DFT results

With r2SCAN+D3(BJ), we obtain for ordered In₀.₂₅Ga₀.₇₅Te₀.₇₅Se₀.₂₅ in No. 156 ((0001) biaxial strain, ε = +0.75%) a lowest zone-center optical phonon frequency (negative if imaginary) of 16.52 cm⁻¹.
With optB88-vdW, we obtain for TiRu₃RhAl₃ in No. 38 (remark: doubtful: it includes the strain energy of another functional's geometry) an E_form of -0.82 eV atom⁻¹.
With r2SCAN, we obtain for ZnGa2STeSe2 in P1 an E_form of -0.71 eV atom⁻¹.
Calculations on Cd₃Sb₂S₄Te₂ in No. 166 with rVV10 yield an atomic volume of 25.5 Å³/atom.
Calculations on gallium niobate in No. 216 (+0.75% [110] uniaxial strain) with PBEsol yield a lowest zone-center optical phonon frequency (negative if imaginary) of 25.83 cm⁻¹, an average high-frequency dielectric constant of 2.461 and a zero-frequency electronic refractive index (directional average) of 1.569.
Calculations on Ag₃TiF₇ in No. 8 (keeping the Ag₃HfF₇ lattice) with optB86b-vdW yield a computed E_g^dir of 1.855 eV.
With PBEsol, we obtain for AlNbO4 in I-4m2 (started as I-4m2) an incompressibility of 184 GPa.
With HSE06, we obtain for HfTaV in No. 74 an atomic volume of 18.1 Å³/atom.
Calculations on WNiCuAl in No. 216 with r2SCAN (remark: without LO-TO splitting) yield a highest optical phonon frequency at Γ of 296 cm⁻¹.
Calculations on LuTiN₂ in No. 166 with AM05 yield an atomic volume of 11.0 Å³/atom.
Calculations on CoCN2 in P63/mmc with r2SCAN yield a density of electronic states g(E) within roughly 0.4 eV on either side of the Fermi level of 0.343 states/eV per atom and a highest Γ-point phonon frequency of the simulation cell of 1991 cm⁻¹.
With optPBE-vdW, we obtain for Pt4S2SeOTe4 in Cm an E_form of -0.33 eV atom⁻¹.
With rSCAN, we obtain for YInSTe in R3m a computed electronic band gap of 1.20 eV.
Calculations on ordered Al₁.₅Ga₀.₅NAs in No. 35 with HSE06 yield an atomic volume of 15.8 Å³/atom.
Calculations on calcium tungsten oxide in No. 88 (+1.12% shear, axes [110] and [001]) with PBEsol yield a lowest zone-center optical phonon frequency (negative if imaginary) of 76.54 cm⁻¹.
Calculations on Lu₂CrO₆ in No. 121 with PET-MAD-S 1.6 (machine-learned potential) yield an elastic modulus C44 of 26.68 GPa, a ν_VRH of 0.361, a longitudinal wave velocity of the polycrystalline aggregate of 5.157 km s⁻¹, a transverse wave speed c_T in a polycrystalline solid of 2.402 km s⁻¹ and a Debye temperature from elastic constants of 344.5 K.